We ran r²SCAN on orthorhombic Ti<sub>4</sub>VB<sub>6</sub> (Cmmm) and found that its modulus of rigidity (G) is 210 GPa, its E-modulus is 484 GPa, its Poisson's coefficient ν is 0.15, its mass per unit volume is 4.75 g cm⁻³, its modulus of hydrostatic compression is 231 GPa and its elastic anisotropy index Aᵁ is 0.14. We ran r2SCAN+rVV10 on monoclinic C<sub>6</sub>H<sub>16</sub>N<sub>2</sub>O<sub>6</sub>P<sub>2</sub>Pb (C2/c) and found that its modulus of rigidity (G) is 9.7 GPa, its E-modulus is 25.6 GPa, its Poisson's coefficient ν is 0.33, its mass per unit volume is 2.68 g cm⁻³, its modulus of hydrostatic compression is 22.4 GPa and its elastic anisotropy index Aᵁ is 2.1. When SrMg4Ge2 (P42/mnm) is calculated with r²SCAN, the modulus of rigidity (G) is 33.8 GPa, the E-modulus is 82.4 GPa, the Poisson's coefficient ν is 0.22, the mass per unit volume is 3.41 g cm⁻³, the modulus of hydrostatic compression is 48.6 GPa and the elastic anisotropy index Aᵁ is 0.11. We ran r2SCAN+rVV10 on monoclinic RhSbTe<sub>4</sub> (P2/m) and found that its modulus of rigidity (G) is 24.0 GPa, its E-modulus is 62.2 GPa, its Poisson's coefficient ν is 0.30, its mass per unit volume is 7.46 g cm⁻³, its modulus of hydrostatic compression is 46.0 GPa and its elastic anisotropy index Aᵁ is 2.6. We ran r²SCAN on tetragonal CaPtGeSi<sub>2</sub> (I4mm) and found that its modulus of rigidity (G) is 42.5 GPa, its E-modulus is 112 GPa, its Poisson's coefficient ν is 0.32, its mass per unit volume is 6.59 g cm⁻³, its modulus of hydrostatic compression is 103 GPa and its elastic anisotropy index Aᵁ is 0.09. We ran r²SCAN on hexagonal La<sub>3</sub>NiGa<sub>3</sub>Ge<sub>2</sub> (P-62m) and found that its modulus of rigidity (G) is 31.1 GPa, its E-modulus is 81.5 GPa, its Poisson's coefficient ν is 0.31, its mass per unit volume is 6.90 g cm⁻³, its modulus of hydrostatic compression is 70.9 GPa and its elastic anisotropy index Aᵁ is 3.0. When AlRuIrO6 (P-31c) is calculated with r²SCAN, the modulus of rigidity (G) is 134 GPa, the E-modulus is 341 GPa, the Poisson's coefficient ν is 0.27, the mass per unit volume is 7.86 g cm⁻³, the modulus of hydrostatic compression is 247 GPa and the elastic anisotropy index Aᵁ is 0.59. We ran r²SCAN on AgPt2O6 (P-31m) and found that its modulus of rigidity (G) is 31.5 GPa, its E-modulus is 87.2 GPa, its Poisson's coefficient ν is 0.38, its mass per unit volume is 9.31 g cm⁻³, its modulus of hydrostatic compression is 109 GPa and its elastic anisotropy index Aᵁ is 6.0. We ran r2SCAN+rVV10 on triclinic C<sub>12</sub>H<sub>23</sub>NO<sub>6</sub> (P1) and found that its modulus of rigidity (G) is 5.6 GPa, its E-modulus is 14.7 GPa, its Poisson's coefficient ν is 0.30, its mass per unit volume is 1.31 g cm⁻³, its modulus of hydrostatic compression is 12.2 GPa and its elastic anisotropy index Aᵁ is 1.6. We ran r²SCAN on tetragonal HfZrCu (P4/mmm) and found that its modulus of rigidity (G) is 54.6 GPa, its E-modulus is 142 GPa, its Poisson's coefficient ν is 0.30, its mass per unit volume is 9.75 g cm⁻³, its modulus of hydrostatic compression is 121 GPa and its elastic anisotropy index Aᵁ is 0.37. When triclinic InPO<sub>4</sub>·H<sub>2</sub>O (P-1) is calculated with r²SCAN, the modulus of rigidity (G) is 43.1 GPa, the E-modulus is 106 GPa, the Poisson's coefficient ν is 0.23, the mass per unit volume is 4.07 g cm⁻³, the modulus of hydrostatic compression is 60.2 GPa and the elastic anisotropy index Aᵁ is 1.2. Experiment gives it a density of 4.088 g/cm³ (triclinic, calculated from X-ray cell). We ran r²SCAN on cubic Ti<sub>6</sub>ZnBi (Pm-3) and found that its modulus of rigidity (G) is 51.5 GPa, its E-modulus is 132 GPa, its Poisson's coefficient ν is 0.29, its mass per unit volume is 6.66 g cm⁻³, its modulus of hydrostatic compression is 103 GPa and its elastic anisotropy index Aᵁ is 0.16.